Within r²SCAN+rVV10, C26H36MnN2O14 (space group P-1) is found to have a volume of 9 Å³/atom.